Calculated properties

- diamond-cubic Ge (space group Fd-3m), Ga on Ge's site next to Si on Ge's site, at the measured lattice, charge -1, C3v symmetry: DFT-PBEsol Si–Ga bond length at the defect (64-site supercell, single k-point) 2.382 Å